Computed values

monoclinic AlO4W in C2/m / SCAN / theoretical VBM–CBM gap 1.4 eV
Co6GaAl5 in Cmmm / HSE06 / theoretical VBM–CBM gap 0.0 eV
davemaoite (CaO3Si) in Pm-3m, under 9 GPa / DD-r2SCANH / theoretical VBM–CBM gap 7.9 eV
rhombohedral Hf3NiPtZr3 in R3 / HSE12s+SOC / theoretical VBM–CBM gap 0.0 eV
triclinic C16H22O8 in P-1, under 3 GPa / HSE06+D3(BJ) / theoretical VBM–CBM gap 3.8 eV
monoclinic Al5Cu2Ir2Ni in Cm, (010) in-plane biaxial strain of +1.5% / HSE06 / theoretical VBM–CBM gap 0.0 eV
InB2N3 in P63/m / GW (G0W0@r2SCAN) / theoretical VBM–CBM gap 3.3 eV
tetragonal CuGa2PS2 in I-4m2, ε_[001] = +3%, uniaxial / sX-LDA / theoretical VBM–CBM gap 1.6 eV